## MnCo2NiB2 [Cm]
BLYP results
remark: doubtful: it includes the strain energy of another functional's geometry
formation energy: -0.14 eV per atom

## CoNiAl [F-43m]
GGA-PBEsol results
formation energy: 0.06 eV per atom

## AlInO5Zn2 [P6_3/mmc, No. 194]
RPBE results
remark: doubtful: it includes the strain energy of another functional's geometry
formation energy: -1.74 eV per atom

## L1₂-ordered AgPt3
DFT-LDA results
formation energy: 0.02 eV per atom

## Tl4MnBiF9 [Pmc21]
PBE+U results
formation energy: -2.40 eV per atom

## Nb2O10PTa [Pm, No. 6]
TPSS results
remark: doubtful: it includes the strain energy of another functional's geometry
formation energy: -2.27 eV per atom

## TaNbV2O10 [Pm]
DFT-LDA results
formation energy: -2.89 eV per atom

## B6Co2Dy5 [R-3m, No. 166]
GGA-PBE results
formation energy: -0.54 eV per atom